We ran MACE-MPA-0 (machine-learned potential) on B2 CoFe (pressurized to 3 GPa) (remark: without LO-TO splitting) and found that its highest Γ-point phonon frequency is 227 1/cm. When Fe3Si (space group Pm-3m) is calculated with DFT-PBE (remark: without LO-TO splitting), the highest Γ-point phonon frequency is 337 1/cm.